With OFR2, we obtain for Ru2MnGe [Fm-3m] an energy of formation of -0.28 eV/atom.

As measured, WNa2O4 (Fd-3m) has a formation enthalpy of -1544.7 kJ/mol, or -2.2872 eV/atom (single crystal, 298.15 K, solution calorimetry). With PBE, we obtain for WNa$_2$O$_4$ [Fd$\bar{3}$m] an energy of formation of -2.17 eV/atom.

Calculations on VNaSi$_2$O$_6$ [C2/c] with SCAN yield an energy of formation of -2.87 eV/atom.

Experiment gives NbSi2 (P6222) a formation enthalpy of -138.1 kJ/mol (hexagonal, 298 K). With r2SCAN+D3, we obtain for hexagonal NbSi$_2$ an energy of formation of -0.59 eV/atom.

Measurements on AlPd (phase not stated) find a formation enthalpy of -180 kJ/mol. Calculations on B2 AlPd with revPBE yield an energy of formation of -0.85 eV/atom.

With r2SCAN, we obtain for Fe7C3 [Pnma] an energy of formation of 0.19 eV/atom.

With vdW-DF3-opt2, we obtain for perovskite ScLaO$_3$ an energy of formation of -3.77 eV/atom.

Experiment gives OsO2 (P42/mnm) a formation enthalpy of -70.4 kcal/mol (298 K). With PBE, we obtain for OsO2 [P42/mnm] an energy of formation of -0.89 eV/atom.

In experiments on EuTe (Fm-3m), the formation enthalpy is -389.9 kJ/mol. With BLYP, we obtain for rock-salt EuTe [Fm$\bar{3}$m] an energy of formation of -1.76 eV/atom.

Calculations on Ag$_8$SiS$_6$ [Pna2$_1$] with BEEF-vdW (remark: it relaxed far from the starting structure) yield an energy of formation of -0.22 eV/atom.

With optB88-vdW, we obtain for chalcopyrite MnGeAs$_2$ an energy of formation of 0.01 eV/atom.

Experimentally, TlBr (Pm-3m) has a formation enthalpy of -173.2 kJ/mol (298.15 K). Calculations on B2 TlBr with HSEsol yield an energy of formation of -0.86 eV/atom.